r2SCAN on HSE06 geometries predicts that the vacancy–hafnium complex (Va(La)–Hf(La)) in hexagonal lanthanum oxide [No. 164] (charge -3, spin 1/2, about C1 symmetry, nucleus: La with 7 O at 2.32 to 2.76 Å, 3.86 Å from the atom with the most spin) (remark: not fully relaxed; probably depends on the cell's size; the isotropic part lacks core polarization) has an A_iso(¹³⁹La) of 19.2 MHz and an axial component T of the ¹³⁹La A-tensor (A∥ = a_iso + 2T) of -0.40 MHz.